Calculated properties

We ran ωB97X-D3(BJ) on gaseous NbI3 (name: niobium triiodide) and found that its distance from the Nb centre to the nearest ligand I atom is 2.587 Å, its longest centre–ligand distance r_max(Nb–I) is 2.602 Å, its smallest iodine–niobium–iodine angle is 113 ° and its largest iodine–niobium–iodine bond angle is 124 °.